Computed values

compound; space group; case; method; remark; electron affinity [eV]; experimental value
ordered Sn0.5Si0.5C(11-20) surface; R3m, rhombohedral; 10.0 Å thick film; HSE06; -; 4.37; -
LiBiO3; R-3c; (11-20) surface, 8.2 Å film; PBE; -; 7.03; -
Hg5SSe2Te2; R3m; (11-20) surface, 4.4 Å film; PBEsol; -; 4.01; -
Al6Te3Se2S; -; isolated sheet; r²SCAN; doubtful; 3.62; -
MoSeTe; R3m; sheet, 2 layers; r²SCAN; doubtful; 3.41; -
Si3H; -; sheet; vdW-DF2; -; 3.63; -
VNiTe4(010) surface; P21/m, monoclinic; 3.6 Å thick film; PBEsol; -; 4.86; -
ordered Mg0.5Cd0.5Se(010) surface; Pmn21, orthorhombic; 8.5 Å thick film; PBEsol; -; 4.05; -
sinoite (disilicon dinitride oxide); -; (110)-oriented surface, 9.4 Å thick film; PBEsol; -; 3.09; -
MgZn2O3; P3m1; (11-20) surface, 4.8 Å film; PBE+D3(BJ); -; 3.75; -
Ta2O5; Cmmm; (010) surface, 13.1 Å film; r²SCAN; -; 4.49; Ta2O5 (phase not stated): electron affinity 3.3 eV
strontium sulphide; -; (110) slab, about 8 Å thick, with calcium in place of the outermost strontium; optB88-vdW; -; 2.60; -
zinc-blende cuprous chloride(110) surface; -; 5.6 Å thick film; HSE06; -; 3.52; -
orthorhombic MgSiN2; Pna21; (100) surface, 5.3 Å film; PW91; -; 2.58; -
AlGa2P3(11-20) surface; P3m1, trigonal; 7.8 Å thick film; PBE; -; 4.17; -
germanium monoselenide; -; isolated sheet; LDA; -; 3.71; -
chalcopyrite silver aluminum diselenide(110) surface; I-42d, tetragonal; 6.4 Å thick film; PBEsol; -; 4.40; -
scheelite-type hafnium orthosilicate(001) surface; I41/a, tetragonal; 5.3 Å thick film; RPBE; -; 2.69; -
HfAl2PbO6(11-20) surface; P-3m1, trigonal; 5.2 Å thick film; PBE; -; 2.72; -
WSe2; -; sheet; PBEsol; -; 3.68; -
Ag2O; -; (111) film, about 11 Å thick, with Se for the outermost O; PBE; -; 4.37; -
aluminium tantalate(001) surface; C2/m, monoclinic; 18.5 Å thick film; PBE0@PBE; -; 2.08; -
ordered In0.5Al0.5Se; -; isolated sheet; HSE06@PBE; -; 3.88; -
TiO2-II; Pbcn; (010) surface, 5.6 Å film; r²SCAN; -; 4.58; TiO2 (rutile, P42/mnm): electron affinity 3.9 eV (approximate)